Simulation summary

orthorhombic In₂TiO₅ (space group Pnma), (001) surface, O-terminated, with O and Ti beneath, from the bulk band edges
functional: HSE06
ionization potential: 8.52 eV

orthorhombic Sr₄Pd₅P₅ (space group Cmcm), (001) surface, terminated by Sr₃Pd (out of Sr₄Pd), with Pd₄P₅ beneath
functional: r2SCAN
work function: 2.75 eV

hexagonal Ti₃IrPtIn₃ (space group P6̄), (101̄0) surface, terminated by half a plane of TiIn, with In and Pt beneath
functional: r2SCAN
work function: 4.16 eV

tetragonal PbAtF (space group P4/nmm)
functional: HSE06
calculated layer band gap: 2.48 eV

orthorhombic ZnAlON (space group Pmc2₁), carbon substituting for nitrogen (C_N)
functional: DD-RSH-CAM
transition level above valence band (+1/0): 1.41 eV
transition level below conduction band (+1/0): 3.05 eV
transition level above valence band (0/-1): 2.41 eV
transition level below conduction band (0/-1): 2.05 eV

skutterudite BaPt₄Ge₁₂, (211) surface, Ge-terminated, with PtGe₂ (out of Pt₂Ge₂) and Ge beneath
functional: r2SCAN
work function: 4.45 eV

monoclinic Ba₂Sc₂(B₂O₅)(BO₃)₂ (space group C2/c), missing barium atom (v_Ba)
functional: r²SCAN with HSE06 band edges
remark: further charges may be stable
emission width at 300 K (electron capture at charge -1): 0.87 eV

RbLaNb2O7 (space group Imma), (010) surface, ending in half a plane of Rb over O, from the bulk band edges
functional: HSE06
electron affinity: 2.09 eV